solid MnCl₂ in R-3m, etch reaction MnCl2(s) + H2(g) → MnHCl(g) + HCl(g) | RPBE//r²SCAN+rVV10 (remark: only r2SCAN+rVV10 has a lab check's verdict) | overall reaction energy per atom removed: 2.51 eV